Computed values

crystal, case, method, remark, result
transition state of the gas-phase protolysis Hf(N(CH3)2)4 + CH3OH → Hf(N(CH3)2)3(CH3O) + HN(CH3)2, singlet PES, ωB97X-D3(BJ), -, H···N separation in the nascent bond 1.51 Å; Mayer's bond order for the nascent hydrogen-nitrogen bond 0.23
reactant complex of the gas-phase silylation Cu(iPr-amd) + SiHCl3 → Cu(SiCl3) + HiPr-amd, "singlet; HiPr-amd: N,N'-diisopropylacetamidine, iPr-amd: N,N'-diisopropylacetamidinate", ωB97X-D3(BJ), -, r(H–N) for the bond made in the reaction 3.15 Å; Mayer bond order (MBO) of the H–N bond created during the reaction 0.00
product complex of the gas-phase protolysis Ir(Me-amd)(CO)2 + CH3OH → Ir(CH3O)(CO)2 + HMe-amd, "singlet; HMe-amd: N,N'-dimethylacetamidine, Me-amd: N,N'-dimethylacetamidinate", ωB97X-D3(BJ), -, r(H–N) for the bond made in the reaction 1.04 Å; Mayer bond order (MBO) of the H–N bond created during the reaction 0.89
the gas-phase reaction Mo(MeCp)(CO)(NO) + Si(NH2)(OSiH3)3 → MoH(NHSi(OSiH3)3)(MeCp)(CO)(NO), second reactant: a molecular model of an amino group on oxide; surface modeled: silicon oxynitride, ωB97X-D3(BJ), the path may end in a higher isomer of the product, H–N distance in the product (broken bond) 3.56 Å; Mayer bond order of the broken H-N bond in the product 0.00; distance between the newly bonded Mo and H atoms in the product 1.69 Å; MBO of the newly formed Mo–H bond in the product 0.77; distance between the newly bonded Mo and N atoms in the product 2.10 Å; MBO of the newly formed Mo–N bond in the product 0.78
the reactant complex of the gas-phase protolysis Hf(N(CH3)2)3Cp + HCOOH → Hf(N(CH3)2)2(HCOO)Cp + HN(CH3)2, singlet, ωB97X-D3(BJ), -, r(H–N) for the bond made in the reaction 1.54 Å; Mayer bond order (MBO) of the H–N bond created during the reaction 0.22
the gas-phase reaction Mo(N(CH3)2)4 + cyclo[NHSiH2NHSiH2] → Mo(cyclo[NSiH2NHSiH2])(N(CH3)2)3 + HN(CH3)2, second reactant: a molecular model of a silazane ring of two Si; surface modeled: silicon nitride, ωB97X-D3(BJ), a structure keeps a stray imaginary mode, length of the reacting H–N bond in the second reactant 1.00 Å; second-reactant Mayer bond order for the H–N bond that undergoes reaction 0.96
transition state of the gas-phase protolysis Hf(N(CH3)2)4 + N2H4 → Hf(N(CH3)2)3(NH2NH) + HN(CH3)2, singlet PES, ωB97X-D3(BJ), -, H···N separation in the nascent bond 1.36 Å; Mayer's bond order for the nascent hydrogen-nitrogen bond 0.38